Computed values

We ran PBEsol ΔSCF on r2SCAN+rVV10 geometries on a Cl atom (bonded to 4 Cu of the surface) of reacted SiHCl3 (split into Cl2HSi (on Cu) and Cl (on Cu)) on pristine Cu(100) (adsorbed at a surface density of 0.99 × 10¹⁴ per cm²) (remark: its lab check passed, but had no case like this; other products may be lower) and found that its core-level Cl 2p3/2 binding energy (from the Fermi level, calibrated to one measured line) is 198.69 eV.
We ran HSE06 ΔSCF on r2SCAN+rVV10 geometries on a Cl atom (in Cl4W; bonded to W, and to Hf of the surface; Cl-W 2.64 Å, Cl-surface Hf 2.59 Å) of the adsorbed product of the step O-H* + WCl5 → O-WCl4* + HCl on hydroxylated monoclinic HfO2(-111), with 2.3 terminal OH and 2.3 bridging OH per nm² (coverage 0.76 per nm²) (remark: its lab check passed, but had no case like this; the product may have lower forms) and found that its core-level Cl 2p3/2 binding energy (from the vacuum level of the adsorbate-free surface, calibrated to one measured line) is 203.69 eV.
When a Cl atom (bonded to 3 W of the surface; one of 2 alike) of reacted WCl6 (split into Cl4W (on W) and 2 × Cl (on W)) on bare W(110) (coverage 0.88 per nm²) is calculated with RPBE ΔSCF on r2SCAN+rVV10 geometries (remark: its lab check passed, but had no case like this; other products may be lower), the core-level Cl 2p3/2 binding energy (from the Fermi level, calibrated to one measured line) is 199.58 eV.
We ran r2SCAN ΔSCF on r2SCAN+rVV10 geometries on a Cl atom (in Cl3Si; bonded to Si, and to Zr of the surface; Cl-Si 2.26 Å, Cl-surface Zr 2.66 Å) of the adsorbed product of the step SiCl3* → SiCl2* + Cl* (earlier: Si2Cl6 dissociates at its bond to SiCl3; SiCl3 = trichlorosilyl) on bare monoclinic ZrO2(-111) (coverage 0.75 per nm²) (remark: its lab check passed, but had no case like this; the product may have lower forms) and found that its core-level Cl 2p3/2 binding energy (from the vacuum level of the adsorbate-free surface, calibrated to one measured line) is 204.12 eV.
We ran PBEsol ΔSCF on r2SCAN+rVV10 geometries on a Cl atom (in C2H5Cl3W; bonded to W; accepting an H bond from O; one of 3 alike) of the adsorbed product of the step O-WCl4* + BEt3 → O-WEtCl3* + BEt2Cl (earlier: WCl5 binds at O-H and loses Cl as HCl) on α-cristobalite SiO2(101) with 4.9 single silanols per nm² (coverage 0.61 per nm²) (remark: its lab check passed, but had no case like this; the product may have lower forms) and found that its core-level Cl 2p3/2 binding energy (from the vacuum level of the adsorbate-free surface, calibrated to one measured line) is 204.79 eV.
We ran PBEsol ΔSCF on r2SCAN+rVV10 geometries on a Cl atom (in Cl2Hf; bonded to Hf; one of 2 alike) of the adsorbed product of the step O-H* + O-HfCl3* → (O)2HfCl2* + HCl (earlier: HfCl4 binds at O-H and loses Cl as HCl) on hydroxylated α-Al2O3(0001), with 15.3 bridging OH per nm² (coverage 0.73 per nm²) (remark: its lab check passed, but had no case like this; the product may have lower forms) and found that its core-level Cl 2p3/2 binding energy (from the vacuum level of the adsorbate-free surface, calibrated to one measured line) is 202.70 eV.
We ran RPBE ΔSCF on r2SCAN+rVV10 geometries on a Cl atom (bonded to 3 Pt of the surface; one of 2 alike) of the adsorbed product of the step TiCl3* → TiCl2* + Cl* (earlier: TiCl4 dissociates at its bond to Cl) on pristine Pt(111) (adsorbed at a surface density of 0.94 × 10¹⁴ per cm²) (remark: its lab check passed, but had no case like this; the program warned about the relaxation's electronic state; the product may have lower forms) and found that its core-level Cl 2p3/2 binding energy (from the Fermi level, calibrated to one measured line) is 198.40 eV.
When a Cl atom (bonded to Zr, and to Ta of the surface; one of 4 alike) of intact adsorbed ZrCl4 on adsorbate-free cubic-phase TaN(100) with structural distortion (adsorbed at a surface density of 0.65 × 10¹⁴ per cm²) is calculated with r2SCAN ΔSCF on r2SCAN+rVV10 geometries (remark: its lab check passed, but had no case like this; the thin slab distorts; the surface is metastable, as it has a lower form; the slab is probably too thin, so it may be 0.4 eV off), the core-level Cl 2p3/2 binding energy (from the Fermi level, calibrated to one measured line) is 199.67 eV.
We ran HSE06 ΔSCF on r2SCAN+rVV10 geometries on a Cl atom (in Cl5Si2; bonded to Si; one of 5 alike) of the adsorbed product of the step O-H* + Si2Cl6 → O-Si(SiCl3)Cl2* + HCl (SiCl3 = trichlorosilyl) on GaN(0001), with OH on three in four of the top Ga atoms and H2O on the rest (coverage 0.95 per nm²) (remark: its lab check passed, but had no case like this; the slab has an unscreened polarization field; the surface is metastable, as it has a lower form; the slab's own field lowers the top's lines by roughly 0.2 eV against the substrate's; the product may have lower forms) and found that its core-level Cl 2p3/2 binding energy (from the vacuum level of the adsorbate-free surface, calibrated to one measured line) is 204.73 eV.
We ran r2SCAN ΔSCF on r2SCAN+rVV10 geometries on a Cl atom (bonded to Si, and to Ti of the surface; one of 2 alike) of intact adsorbed SiCl4 on hydroxylated anatase TiO2(001) slab with 4.7 terminally bound OH per nm² of surface (adsorbed at a surface density of 0.78 × 10¹⁴ per cm²) (remark: its lab check passed, but had no case like this; the real surface's full reconstruction is left out) and found that its core-level Cl 2p3/2 binding energy (from the vacuum level of the adsorbate-free surface, calibrated to one measured line) is 204.70 eV.
We ran r2SCAN ΔSCF on r2SCAN+rVV10 geometries on a Cl atom (bonded to Si of the surface; one of 2 alike) of reacted Si2Cl6 (split into Cl4Si2 (on N and Si) and 2 × Cl (on Si)) on bare β-Si3N4(0001) (coverage 0.67 per nm²) (remark: its lab check passed, but had no case like this; the surface is metastable, as it has a lower form; other products may be lower) and found that its core-level Cl 2p3/2 binding energy (from the vacuum level of the adsorbate-free surface, calibrated to one measured line) is 204.83 eV.